Calculated properties

Formula  Symmetry  Functional  G_Hill [GPa]  Aggregate Young's modulus Y (VRH) [GPa]  C11 [GPa]  C12 [GPa]  C44 [GPa]
Mg3NF3  Pm-3m, No. 221  DFT (r2SCAN)  94.63  226.0  244.2  62.64  97.27